Calculated properties

Crystal; System; Method; Remark; Result
alpha-cristobalite SiO2 (101) surface carrying 4.9 × 10¹⁴ single silanols/cm²; "band of the Si-O stretch of OH bonded to Si (mixed with the bend of OH bonded to Si; motion of the slab's own bonds; one mode per cell) at the reacting site before the step O-Hf(OMe)3* + H2S → O-Hf(OMe)2(SH)* + MeOH (earlier: Hf(OMe)4 monomer binds at O-H and loses OMe as MeOH), cell covering 1.6 square nanometres"; DFT-PBEsol; "not checked against measurements; rough, from few k-points"; infrared intensity (per cell, summed over both in-plane directions) 59 km/mol
Si(001)-(2×1) slab with the remaining surface sites passivated by hydrogen; band of the bend of SiH bonded to three Si (2 modes per cell) beside the reacting site before the step H2O(g) → OH* + H* (at the two atoms of one dimer (bare Si and bare Ge)), cell covering 2.4 square nanometres; rev-vdW-DF2; not checked against measurements; infrared intensity (per cell, field normal to the surface) 0.2 km/mol